| Formula | Space group | System | Theory | Ionization potential [eV] |
|---|---|---|---|---|
| Pb2SSe | R-3m | (11-20) surface, 8.5 Å film | DFT-r2SCAN | 4.8 |